With DFT-HSE06, we obtain for alpha-aluminum (-3.6% [111] uniaxial strain, lateral dimensions fixed) (remark: doubtful) an energy relative to the unstrained structure of 10.34 meV atom⁻¹.
Calculations on Ga7P3As3Sb (R3m) (+2.4% [0001] uniaxial strain, lateral dimensions fixed) with DFT-r2SCAN yield an energy relative to the unstrained structure of 6.161 meV atom⁻¹ and an applied uniaxial stress (σ > 0 for tension) of 3.571 GPa.
Calculations on CsAuMgTe2 (Cmme) ((010) plane strained biaxially by +3%) with DFT-PBEsol yield an energy relative to the unstrained structure of 4.713 meV atom⁻¹ and a mean biaxial stress (tension positive) of 0.703 GPa.
Calculations on B3 beryllium telluride (applied [110]–[001] shear of +0.75%) with DFT-PBEsol yield an energy relative to the unstrained structure of 0.197 meV atom⁻¹ and a τ of 0.385 GPa.